First-principles data

Li6Fe5O12 in C2 by r²SCAN+U → density of states effective mass for electrons 2.7 m0, effective density of states in the conduction band at 300 K 1.1e+20 per cm³, spacing of the two lowest conduction bands in the spin channel of the CBM 0.18 eV, opposite-spin CB edge relative to the overall CB minimum 1.06 eV, hole effective mass m_h* 2.6 m0, effective hole mass for density of states calculations 4.8 m0
C4H6N4O2 in Cmcm by r²SCAN+rVV10 → density of states effective mass for electrons 1.9 m0, effective density of states in the conduction band at 300 K 6.5e+19 per cm³, CB1–CB2 separation 0.04 eV, hole effective mass m_h* 1.8 m0, effective hole mass for density of states calculations 1.8 m0, effective density of states at the valence band edge at 300 K 5.9e+19 per cm³
BaCeCu2Cl8 in P-3 by r²SCAN+rVV10 → density of states effective mass for electrons 36 m0, effective density of states in the conduction band at 300 K 5.3e+21 per cm³, CB1–CB2 separation 0.06 eV, hole effective mass m_h* 27 m0, effective hole mass for density of states calculations 27 m0, effective density of states at the valence band edge at 300 K 3.5e+21 per cm³
Rb3InSb2 in Ibam by r²SCAN+rVV10 → density of states effective mass for electrons 0.16 m0, effective density of states in the conduction band at 300 K 1.6e+18 per cm³, CB1–CB2 separation 0.54 eV, hole effective mass m_h* 1.8 m0, effective hole mass for density of states calculations 2.8 m0, effective density of states at the valence band edge at 300 K 1.2e+20 per cm³
Eu2SiO4 in P2_1/c by r2SCAN → density of states effective mass for electrons 0.30 m0, effective density of states in the conduction band at 300 K 4.2e+18 per cm³, spacing of the two lowest conduction bands in the spin channel of the CBM 0.51 eV, opposite-spin CB edge relative to the overall CB minimum 0.55 eV, effective hole mass for density of states calculations 37 m0, effective density of states at the valence band edge at 300 K 5.7e+21 per cm³
Rb3LaBr6 in P21/c by r²SCAN+rVV10 → density of states effective mass for electrons 36 m0, effective density of states in the conduction band at 300 K 5.5e+21 per cm³, CB1–CB2 separation 0.00 eV, hole effective mass m_h* 11 m0, effective hole mass for density of states calculations 15 m0, effective density of states at the valence band edge at 300 K 1.4e+21 per cm³
AgMn2Cl8 in P-1 by r²SCAN+U+rVV10 → density of states effective mass for electrons 17 m0, effective density of states in the conduction band at 300 K 1.8e+21 per cm³, spacing of the two lowest conduction bands in the spin channel of the CBM 0.39 eV, hole effective mass m_h* 8.7 m0, effective hole mass for density of states calculations 11 m0, effective density of states at the valence band edge at 300 K 9e+20 per cm³
CuPtSbS3 in P212121 by r2SCAN → density of states effective mass for electrons 1.1 m0, effective density of states in the conduction band at 300 K 3e+19 per cm³, CB1–CB2 separation 0.00 eV, hole effective mass m_h* 1.1 m0, effective hole mass for density of states calculations 2.2 m0, effective density of states at the valence band edge at 300 K 8.3e+19 per cm³
CrMoSiO6 in P4_2nm by r²SCAN+U → density of states effective mass for electrons 3.0 m0, effective density of states in the conduction band at 300 K 1.3e+20 per cm³, spacing of the two lowest conduction bands in the spin channel of the CBM 0.51 eV, hole effective mass m_h* 2.8 m0, effective hole mass for density of states calculations 4.0 m0, effective density of states at the valence band edge at 300 K 2e+20 per cm³
Li5WO5 in C2/m by r²SCAN+U → density of states effective mass for electrons 3.5 m0, effective density of states in the conduction band at 300 K 1.6e+20 per cm³, spacing of the two lowest conduction bands in the spin channel of the CBM 0.54 eV, hole effective mass m_h* 5.2 m0, effective hole mass for density of states calculations 11 m0, effective density of states at the valence band edge at 300 K 9.6e+20 per cm³
RbLiNpCl6 in P-31c by r²SCAN+rVV10 → density of states effective mass for electrons 20 m0, effective density of states in the conduction band at 300 K 2.3e+21 per cm³, spacing of the two lowest conduction bands in the spin channel of the CBM 0.00 eV, opposite-spin CB edge relative to the overall CB minimum 0.49 eV, effective hole mass for density of states calculations 23 m0, effective density of states at the valence band edge at 300 K 2.7e+21 per cm³
K4ZnW3O12 in P-1 by r2SCAN → density of states effective mass for electrons 9.2 m0, effective density of states in the conduction band at 300 K 7e+20 per cm³, CB1–CB2 separation 0.06 eV, hole effective mass m_h* 32 m0, effective hole mass for density of states calculations 11 m0, effective density of states at the valence band edge at 300 K 9.1e+20 per cm³
AlVF5 in Immm by r²SCAN+U → density of states effective mass for electrons 15 m0, effective density of states in the conduction band at 300 K 1.4e+21 per cm³, spacing of the two lowest conduction bands in the spin channel of the CBM 0.56 eV, opposite-spin CB edge relative to the overall CB minimum 0.36 eV, hole effective mass m_h* 18 m0, effective hole mass for density of states calculations 13 m0
Rb2(NH3)2C2 in C2/m by r2SCAN → density of states effective mass for electrons 1.7 m0, effective density of states in the conduction band at 300 K 5.7e+19 per cm³, CB1–CB2 separation 0.26 eV, hole effective mass m_h* 14 m0, effective hole mass for density of states calculations 16 m0, effective density of states at the valence band edge at 300 K 1.6e+21 per cm³
Rb2Sc2USe6 in C2/m by r²SCAN+rVV10 → density of states effective mass for electrons 10 m0, effective density of states in the conduction band at 300 K 8.2e+20 per cm³, spacing of the two lowest conduction bands in the spin channel of the CBM 0.13 eV, hole effective mass m_h* 6.0 m0, effective hole mass for density of states calculations 5.1 m0, effective density of states at the valence band edge at 300 K 2.9e+20 per cm³
NpOF in Pmmn by r2SCAN → density of states effective mass for electrons 6.9 m0, effective density of states in the conduction band at 300 K 4.5e+20 per cm³, spacing of the two lowest conduction bands in the spin channel of the CBM 0.19 eV, hole effective mass m_h* 23 m0, effective hole mass for density of states calculations 24 m0, effective density of states at the valence band edge at 300 K 3e+21 per cm³
RhTaO4 in I4_1md by r2SCAN → density of states effective mass for electrons 3.8 m0, effective density of states in the conduction band at 300 K 1.9e+20 per cm³, CB1–CB2 separation 0.26 eV, hole effective mass m_h* 1.6 m0, effective hole mass for density of states calculations 2.5 m0, effective density of states at the valence band edge at 300 K 9.7e+19 per cm³
MgCd2O3 in P-3m1 by r2SCAN → density of states effective mass for electrons 0.21 m0, effective density of states in the conduction band at 300 K 2.5e+18 per cm³, CB1–CB2 separation 3.57 eV, hole effective mass m_h* 1.2 m0, effective hole mass for density of states calculations 8.7 m0, effective density of states at the valence band edge at 300 K 6.4e+20 per cm³
Na4RuN3 in Cc by r2SCAN → density of states effective mass for electrons 11 m0, effective density of states in the conduction band at 300 K 9.3e+20 per cm³, spacing of the two lowest conduction bands in the spin channel of the CBM 0.20 eV, hole effective mass m_h* 17 m0, effective hole mass for density of states calculations 13 m0, effective density of states at the valence band edge at 300 K 1.2e+21 per cm³
CaMg14MnO16 in P4/mmm by r²SCAN+U → density of states effective mass for electrons 0.36 m0, effective density of states in the conduction band at 300 K 5.5e+18 per cm³, spacing of the two lowest conduction bands in the spin channel of the CBM 1.18 eV, hole effective mass m_h* 3.5 m0, effective hole mass for density of states calculations 6.8 m0, effective density of states at the valence band edge at 300 K 4.5e+20 per cm³
LiHgVO4 in P-42_1m by r²SCAN+rVV10 → density of states effective mass for electrons 2.2 m0, effective density of states in the conduction band at 300 K 8e+19 per cm³, CB1–CB2 separation 0.09 eV, hole effective mass m_h* 4.1 m0, effective hole mass for density of states calculations 9.2 m0, effective density of states at the valence band edge at 300 K 7e+20 per cm³
BaEuCl2F2 in P4mm by r2SCAN → density of states effective mass for electrons 0.40 m0, effective density of states in the conduction band at 300 K 6.4e+18 per cm³, spacing of the two lowest conduction bands in the spin channel of the CBM 0.71 eV, opposite-spin CB edge relative to the overall CB minimum 0.09 eV, effective hole mass for density of states calculations 32 m0, effective density of states at the valence band edge at 300 K 4.4e+21 per cm³
MnSnF4 in I41md by r²SCAN+U → density of states effective mass for electrons 7.0 m0, effective density of states in the conduction band at 300 K 4.6e+20 per cm³, spacing of the two lowest conduction bands in the spin channel of the CBM 0.14 eV, hole effective mass m_h* 4.8 m0, effective hole mass for density of states calculations 7.5 m0, effective density of states at the valence band edge at 300 K 5.2e+20 per cm³
K3ScGe2O7 in P63/mmc by r2SCAN → density of states effective mass for electrons 0.56 m0, effective density of states in the conduction band at 300 K 1e+19 per cm³, CB1–CB2 separation 0.50 eV, hole effective mass m_h* 2.4 m0, effective hole mass for density of states calculations 4.1 m0, effective density of states at the valence band edge at 300 K 2.1e+20 per cm³
ordered Mg0.5Hg0.5Se in P2_1/m by r²SCAN+rVV10 → density of states effective mass for electrons 0.14 m0, effective density of states in the conduction band at 300 K 1.3e+18 per cm³, CB1–CB2 separation 0.72 eV, hole effective mass m_h* 0.42 m0, effective hole mass for density of states calculations 1.6 m0, effective density of states at the valence band edge at 300 K 5e+19 per cm³
C6H12N2S2 in P2_1/c by r²SCAN+rVV10 → density of states effective mass for electrons 4.8 m0, effective density of states in the conduction band at 300 K 2.6e+20 per cm³, CB1–CB2 separation 0.00 eV, hole effective mass m_h* 2.2 m0, effective hole mass for density of states calculations 2.1 m0, effective density of states at the valence band edge at 300 K 7.8e+19 per cm³
Sr2GaO3Cl in P4/nmm by r2SCAN → density of states effective mass for electrons 0.49 m0, effective density of states in the conduction band at 300 K 8.6e+18 per cm³, CB1–CB2 separation 0.13 eV, hole effective mass m_h* 1.6 m0, effective hole mass for density of states calculations 3.3 m0, effective density of states at the valence band edge at 300 K 1.5e+20 per cm³
NaZn(CO3)(OH) in Pc by r2SCAN → density of states effective mass for electrons 0.53 m0, effective density of states in the conduction band at 300 K 9.6e+18 per cm³, CB1–CB2 separation 1.45 eV, hole effective mass m_h* 2.9 m0, effective hole mass for density of states calculations 4.3 m0, effective density of states at the valence band edge at 300 K 2.3e+20 per cm³
CdO in I4/m by r2SCAN → density of states effective mass for electrons 0.18 m0, effective density of states in the conduction band at 300 K 1.8e+18 per cm³, CB1–CB2 separation 4.31 eV, hole effective mass m_h* 1.7 m0, effective hole mass for density of states calculations 3.2 m0, effective density of states at the valence band edge at 300 K 1.4e+20 per cm³
Ag2PbSeS in I4cm by r²SCAN+rVV10 → density of states effective mass for electrons 0.35 m0, effective density of states in the conduction band at 300 K 5.2e+18 per cm³, CB1–CB2 separation 0.38 eV, hole effective mass m_h* 0.36 m0, effective hole mass for density of states calculations 0.89 m0, effective density of states at the valence band edge at 300 K 2.1e+19 per cm³
RbMnScSe3 in Cmcm by r²SCAN+rVV10 → density of states effective mass for electrons 3.3 m0, effective density of states in the conduction band at 300 K 1.5e+20 per cm³, spacing of the two lowest conduction bands in the spin channel of the CBM 0.05 eV, hole effective mass m_h* 2.5 m0, effective hole mass for density of states calculations 5.6 m0, effective density of states at the valence band edge at 300 K 3.3e+20 per cm³
Cs2KSb2Cl9 in P-3m1 by r²SCAN+rVV10 → density of states effective mass for electrons 2.4 m0, effective density of states in the conduction band at 300 K 9.4e+19 per cm³, CB1–CB2 separation 0.00 eV, hole effective mass m_h* 1.0 m0, effective hole mass for density of states calculations 1.4 m0, effective density of states at the valence band edge at 300 K 3.9e+19 per cm³